First-principles data

* antifluorite GeMg₂ (space group No. 225), (311) face, 17.3 Å slab: HSEsol calculated min. direct gap 0.346 eV; vs experimental value: bulk GeMg2 (Fm-3m): smallest direct gap 1.64 eV
* Hg₂S₄SeZn₃ (space group No. 44): PBEsol lowest optical phonon frequency at Γ (imaginary shown as negative) 24.70 1/cm